Simulation summary

At the r2SCAN+rVV10 level, Mo(110) on BaO(001) (rock salt structure) shows an interfacial distance of 2.43 Å.
At the r2SCAN+rVV10 level, CuAu(101) on LaScO3(100) (orthorhombic perovskite structure) shows an interfacial distance of 2.05 Å.
At the r2SCAN+rVV10 level, Ir(111) on SrMoO4(112) (scheelite structure) shows an interfacial distance of 1.92 Å.
According to r2SCAN+rVV10, Rh (111) on top of scheelite-type BaWO4 (101) has an interfacial distance of 2.26 Å.
At the r2SCAN+rVV10 level, Au (111) on top of monoclinic tungsten trioxide-type WO3 (010) shows an interfacial distance of 2.13 Å.
According to r2SCAN+rVV10, In (101) on top of lithium metasilicate-type Li2SiO3 (100) has an interfacial distance of 2.63 Å.
According to r2SCAN+rVV10, CuZn (110) on top of rhombohedral perovskite-type LaAlO3 (10−14) has an interfacial distance of 2.27 Å.
According to r2SCAN+rVV10, Cu(001) on YF3(010) (β-YF3 structure) has an interfacial distance of 2.33 Å.